crystal, system, method, minimum P–Te interatomic distance in charge state -1 [Å]
rhombohedral diantimony tritelluride, P interstitial, DD-RSH-CAM, 2.42